Computed values

r²SCAN predicts that PtBa2RbO4 (#139) has an in-plane electron effective mass m*ab of 5.1 m₀ and an electron effective mass along the c axis of 15 m₀.

r²SCAN+rVV10 predicts that PuTlLiCl6 (#163) has an in-plane electron effective mass m*ab of 20 m₀ and an electron effective mass along the c axis of 26 m₀.